{"formula": "La6Mn4P4O7", "sg": "R-3m", "xc": "r2SCAN", "calculated band gap [eV]": 0.5}
{"formula": "TiSnF8", "sg": "Pmn2_1", "xc": "HSE06", "calculated band gap [eV]": 5.9}